DFT (PBEsol) gives Zr₂Hf₂Y₃LaO₁₄ [#12] a mixing energy relative to LaY₃Hf₄O₁₄ and LaY₃Zr₄O₁₄ in the R3̄m structure of -0.028 meV atom⁻¹.